{"compound": "monoclinic ZrO2", "space_group": "P21/c", "system": "Ta on Zr's site next to interstitial O, charge 0, spin 1/2, about C1 symmetry, nucleus: Zr with 8 O at 2.08 to 2.36 Å, 2.11 Å from the atom with the most spin", "method": "DFT-HSE06", "remark": "this charge is never the stable one; the isotropic part is numerically unsure by about 3 MHz; the isotropic part lacks core polarization", "isotropic component of the ⁹¹Zr hyperfine tensor [MHz]": 16.4}
{"compound": "HfO₄Zr", "space_group": "Pc", "system": "W–Mg defect pair (WHf–MgHf), polar orthorhombic phase, Hf and Zr in alternate (001) planes, charge -1, spin 1/2, about C1 symmetry, nucleus: Zr with 7 O at 2.02 to 2.26 Å, 3.44 Å from the atom with the most spin", "method": "DFT-HSE06", "remark": "hardly checked against measurements for such a metal; the isotropic part is numerically unsure by about 3 MHz; the isotropic part lacks core polarization", "isotropic component of the ⁹¹Zr hyperfine tensor [MHz]": -14.4}